According to r²SCAN, Mo<sub>2</sub>CS<sub>2</sub> in Cmcm has a ρ<sub>calc</sub> of 4.55 g/cm3, an energy relative to the most stable decomposition products of 486 meV per atom, a crystal binding energy relative to isolated atoms of 5.11 eV/atom and a DOS(E<sub>F</sub>) of 0.36 per eV per atom.

At the r²SCAN level, Li<sub>17</sub>MnN<sub>6</sub> in Immm shows a ρ<sub>calc</sub> of 1.61 g/cm3, an energy relative to the most stable decomposition products of 41 meV per atom and a crystal binding energy relative to isolated atoms of 2.89 eV/atom.

According to r²SCAN, IrPd12Cu7Au12 in Pm-3m has a ρ<sub>calc</sub> of 14.62 g/cm3, a crystal binding energy relative to isolated atoms of 3.96 eV/atom and a DOS(E<sub>F</sub>) of 0.472 per eV per atom.

At the r²SCAN level, Be<sub>2</sub>SiC<sub>2</sub> in P4<sub>2</sub>/nmc shows a ρ<sub>calc</sub> of 2.84 g/cm3, an energy relative to the most stable decomposition products of 187 meV per atom and a crystal binding energy relative to isolated atoms of 5.61 eV/atom.

At the r²SCAN level, Na4MgAl2GeO8 in Pc shows a ρ<sub>calc</sub> of 3.01 g/cm3, an energy relative to the most stable decomposition products of 14 meV per atom and a crystal binding energy relative to isolated atoms of 4.99 eV/atom.

At the r2SCAN+rVV10 level, LiScHfZrS<sub>6</sub> in C2 shows a ρ<sub>calc</sub> of 4.02 g/cm3, an energy relative to the most stable decomposition products of 8 meV per atom and a crystal binding energy relative to isolated atoms of 5.59 eV/atom.

According to r²SCAN, LaCo<sub>2</sub>Ga<sub>5</sub> in P4/mmm has a ρ<sub>calc</sub> of 7.31 g/cm3, a crystal binding energy relative to isolated atoms of 3.77 eV/atom and a DOS(E<sub>F</sub>) of 0.539 per eV per atom.

According to r²SCAN, Sr<sub>32</sub>RhSn<sub>16</sub> in Im-3m has a ρ<sub>calc</sub> of 3.91 g/cm3, an energy relative to the most stable decomposition products of 52 meV per atom and a crystal binding energy relative to isolated atoms of 3.04 eV/atom.